Calculated properties

When gaseous TeO2 (name: tellurium dioxide) is calculated with ωB97M-V//ωB97X-D3(BJ), the Te 5p character of the added electron's orbital in the geometry-optimised anion is 55 %, the O 2p character of the added electron's orbital in the geometry-optimised anion is 41 %, the contribution from outside the free atoms' occupied shells to the extra electron's orbital in the optimised anion is 4 % and the r.m.s. radius of the attached electron's orbital in the geometry-optimised anion is 1.8 angstrom.
We ran optB88-vdW//rev-vdW-DF2 on the reaction IrH(PF3)2* → IrH(PF3)* + PF3* on Ir(111) (remark: the same calculation in rev-vdW-DF2 missed its lab check; the saddle has no imaginary mode on a rigid slab) and found that its reaction barrier measured from the adsorbed reactant is 0.41 eV.
When the dissociation of gaseous InH(OH)⁻ into InH and OH⁻ is calculated with ωB97M-V//ωB97X-D3(BJ) (remark: not checked against measurements), the E_diss at 0 K is 2.43 eV.
When an adlayer of dmap on Ni(111) (1.32 nm² cell, dmap: 1-dimethylamino-2-propoxide) is calculated with optB88-vdW//rev-vdW-DF2 (remark: not checked against measurements), the adlayer energy of formation normalised per adsorbate, 0.8 adsorbates per nm², reference gases CH₄, H₂O, NH₃ and H₂ is 2.85 eV, the adlayer energy of formation normalised per adsorbate, 1.5 adsorbates per nm², reference gases CH₄, H₂O, NH₃ and H₂ is 2.94 eV, the adlayer energy of formation normalised per adsorbate, 2.3 adsorbates per nm², reference gases CH₄, H₂O, NH₃ and H₂ is 3.08 eV, the adlayer energy of formation normalised per adsorbate, 3.0 adsorbates per nm², reference gases CH₄, H₂O, NH₃ and H₂ is 3.43 eV and the adlayer energy of formation normalised per adsorbate, 3.8 adsorbates per nm², reference gases CH₄, H₂O, NH₃ and H₂ is 3.65 eV.
We ran r²SCAN on r²SCAN+rVV10 geometries on an O atom (bonded to C and Si, and to Mo of the surface; one of 2 alike) of intact adsorbed Si(OEt)4 on clean Mo(110) surface (coverage 0.89 per nm²) (remark: partly dissociated, with a bond stretched by over 18%) and found that its O Bader charge (ground state) is -1.36 e, its Bader atomic charge q(O) in the core-hole final state, hole charge counted is -0.83 e, its core-hole-induced increase in the adsorbate's Bader electron count (overestimates CT) is 0.58 and its difference between the highest and lowest initial-state O 1s shifts of like atoms is 0.26 eV.
We ran HSE06-D3(BJ)//r²SCAN+rVV10 on the etch step (*N)SiF3 + PF5(g) → *N(PF4) + SiF4(g) (PF5 breaking the last Si-N back bond; once the site has reacted with 2 HF; the site also has a dative bond) on β-Si₃N₄(0001) terminated with 6.0 NH₂/nm² and 6.0 NH/nm² (1.50 nm² cell) (remark: not checked against measurements; other bonds change too; the by-product is still bonded; the reference surface relaxed to a lower form) and found that its ΔE from separated reactants to adsorbed products, prior to desorption is 0.05 eV and its energy to desorb the gaseous product is -0.05 eV.
When As on O's site in beta-Ga2O3 (C2/m) (on the O site with 3 Ga neighbours at a mean 1.87 Å, net spin 0 μB at charge +1 and 1 μB at charge 0, in a metastable form at charge 0) is calculated with DD-r²SCAN (remark: one charge is never the lowest (negative U); the host also self-traps holes; such barriers missed their lab check, and real ones can be far lower), the classical barrier for hole capture at charge state 0 (configuration-coordinate diagram) is 2.17 eV.
We ran ωB97M-V/SMD//B3LYP-D4 on the second intermediate in the aqueous cleavage of the Si-Si bond of SiH-Si under the dimer of a nine-atom cage cut from Si(100) and capped with H (a cluster model of silicon) by OH⁻ (3 further explicit waters, etchant at 1 mol/L, associative path; at this point: with the bond broken and a new group on the center) and found that its IAO charge on the central Si atom is 0.68 e, its net atomic charge of the leaving Si from IAO population analysis is -0.30 e and its new-bond Si–O Wiberg index is 0.73.
We ran rev-vdW-DF2//r²SCAN+rVV10 on acetic acid adsorbed on fluorinated monoclinic HfO2(001), with 7.6 bridging F per nm² (coverage 0.95 per nm², intact) (remark: not checked against measurements; one of several forms of this termination; the surface is metastable, as it has a lower form) and found that its E_slab+ads − E_slab − E_ads,free is -1.49 eV.
When an F atom (in F3Ge; bonded to Ge, and to Cu of the surface; one of 2 alike) of reacted GeF4 (split into F3Ge (on Cu) and F (on Cu)) on bare Cu(111) (coverage 1.14 per nm²) is calculated with PBEsol ΔSCF on r²SCAN+rVV10 geometries (remark: not checked against measurements; other products may be lower), the chemical shift of the fluorine 1s binding energy relative to fluorine bonded to germanium in GeF₄ vapour, corrected by adding the work function of the adsorbate-free surface is -4.85 eV.
When an In atom (bonded to 5 O at 2.02 to 2.25 Å) in amorphous In-Ga-Zn oxide (In:Ga:Zn = 5:1:3) (defect-free, quenched sample 2) is calculated with r²SCAN with semicore states (remark: such values missed their lab check, which had only other elements; a learned potential made the glass; the sign means little, as η is near 1), the indium-115 quadrupolar coupling C_Q is 218 MHz.
When an isolated pair of neutral Ar and Cu atoms (lowest electronic state found, relative to the separate atoms) is calculated with scalar-relativistic PBE0 (remark: not checked against measurements), the interatomic potential at 1.1 Å is 45.33 eV, the interatomic potential at 1.2 Å is 29.37 eV, the interatomic potential at 1.3 Å is 18.86 eV, the interatomic potential at 1.4 Å is 12.02 eV, the interatomic potential at 1.5 Å is 7.627 eV and the interatomic potential at 1.6 Å is 4.845 eV.